With SevenNet-l3i5 (machine-learned potential), we obtain for α-Mg a lowest optical-branch frequency at the BZ center (negative for an imaginary mode) of 109.6 cm^-1.

Calculations on TiMo$_3$ [Cmmm] with PBE yield a lowest optical-branch frequency at the BZ center (negative for an imaginary mode) of 104.9 cm^-1.